First-principles data

* CuF3 (P6_322): DFT-PBEsol (remark: without LO-TO splitting) ω_max(Γ) 519 cm-1